Computed values

We ran PBE0-D3(BJ) on the gas-phase reaction IrI3 → IrI2 + I (remark: a ground state's spin is unsure) and found that its reactant Ir-I distance to the leaving group is 2.483 Å, its total Wiberg-Mayer bond order to the leaving ligand is 1.00, its reciprocal of the compliance constant of the bond that breaks is 224 N/m, its Bader charge of the leaving ligand in the reactant is -0.02 e and its electronic dissociation energy to unrelaxed fragments is 218 kJ/mol.